formula  symmetry  theory  bulk modulus K [GPa]
Na3TaSeS3  Cm, monoclinic  SevenNet-0 (machine-learned potential)  21
K4ZnSb2  R-3m  vdW-DF-cx  15
Zr-Pd-Al compound ZrPdAl  P63/mmc, hexagonal  GGA-PBEsol  143
Y3Ru2Zn  P4/mmm  PET-OMat-S (machine-learned potential)  82
Y3PBi2  P-3m1, trigonal  HSE06 hybrid DFT  68
Mn-Fe-Ni compound MnFe2Ni  I4/mmm, tetragonal  PET-OMat-S (machine-learned potential)  159
zirconium gallium nitride Zr4GaN3  Pm-3m, cubic  MACE-MPA-0 (machine-learned potential)  178
ordered K0.5Na1.5S  P-4m2, tetragonal  PET-OMat-S (machine-learned potential)  24